GGA-PBEsol predicts that BiBa<sub>4</sub>As<sub>3</sub>O<sub>10</sub> in P1 has an incompressibility of 47 GPa.

GGA-PBEsol predicts that Ba<sub>2</sub>Cs<sub>2</sub>AsSb in P4mm (remark: doubtful) has a ⟨ε<sub>∞</sub>⟩ of 7.019 and an orientationally averaged refractive index in the long-wavelength limit of 2.649.